Calculated properties

Q: What does HSE06 give for a 2D form of GaB3N2P2 (-2% uniaxial strain in its plane, at right angles to a shortest lattice vector) (remark: doubtful: the cell may not be fully relaxed)?
A: The IP is 5.8 eV.

Q: What does r²SCAN give for a 2D form of ScSbSe3 (+1.6% biaxial strain in its plane) (remark: doubtful)?
A: The IP is 6.6 eV.

Q: What does PBEsol give for a sheet of ZrO2?
A: The IP is 7.9 eV.

Task: estimate the r²SCAN result for a 2D form of HfSn2S6 (hafnium tin sulfide).
Answer: IP 7.0 eV

Q: What does r2SCAN+rVV10 give for a 2D form of Mo2S2SeTe (+1.6% biaxial strain in its plane) (remark: doubtful)?
A: The IP is 5.9 eV.

Q: What does HSE06 give for a 2D form of MoWS3Se (+2% uniaxial strain in its plane, at right angles to a shortest lattice vector) (remark: doubtful)?
A: The IP is 6.3 eV.

Q: What does LDA give for a sheet of InI3?
A: The IP is 6.4 eV.

Q: What does rMS-RPBEl give for a 2D form of Sn2SeTe?
A: The IP is 3.8 eV.

Task: estimate the SCAN result for a 2D form of SnGeS3.
Answer: IP 6.0 eV

Q: What does r²SCAN give for a 2D form of ZrSnSe4 (zirconium tin selenide) (+1% biaxial strain in its plane)?
A: The IP is 6.3 eV.

Q: What does HLE17 give for a 2D form of In2TeSe (remark: doubtful)?
A: The IP is 7.2 eV.

Task: estimate the PBEsol result for a 2D form of GeBiSbTe4 (+2.4% biaxial strain in its plane) (remark: doubtful).
Answer: IP 5.3 eV

Q: What does WC give for a 2D form of WMo2S6 (tungsten molybdenum sulfide)?
A: The IP is 5.9 eV.

Q: What does LDA give for a 2D form of MgCl2 (magnesium chloride) (+1% biaxial strain in its plane)?
A: The IP is 8.4 eV.

Task: estimate the HSE06@PBE result for a sheet of Sb2Se3.
Answer: IP 5.4 eV

Q: What does HSE06 give for a 2D form of CrCoS2Br2 (-2% uniaxial strain along a shortest lattice vector)?
A: The IP is 6.6 eV.

Q: What does HSE06 give for a 2D form of Sn4Se3Te?
A: The IP is 4.6 eV.

Task: estimate the r²SCAN result for a sheet of SnS2 (+1% biaxial strain in its plane).
Answer: IP 7.2 eV

Task: estimate the PBEsol+U result for a 2D form of ThNI.
Answer: IP 5.9 eV

Task: estimate the r²SCAN result for a sheet of Hf2SSe3.
Answer: IP 6.0 eV

Q: What does HSEsol give for a 2D form of BiSbTe3 (+4% uniaxial strain along a shortest lattice vector)?
A: The IP is 5.5 eV.

Q: What does HSE06 give for a 2D form of Pb2SeTe (on the lattice of Sn2SeTe) (remark: doubtful)?
A: The IP is 4.4 eV.

Task: estimate the r2SCAN+D3(BJ) result for a 2D form of TiSn3Se8 (titanium tin selenide) (+1.5% uniaxial strain in its plane, at right angles to a shortest lattice vector, other dimensions held).
Answer: IP 6.1 eV

Q: What does PBEsol give for a 2D form of Ga2InTeSe2 (+3% uniaxial strain in its plane, at right angles to a shortest lattice vector) (remark: doubtful)?
A: The IP is 5.1 eV.